formula; symmetry; system; functional; VBM depth below vacuum [eV]
tetragonal ReCs3O4 (100) surface; I-42m; 10.1 Å film; HSE; 3.6
tetragonal Ga2BAs3 (100) surface; I-4m2; 7.5 Å film; r2SCAN+D3(BJ); 4.8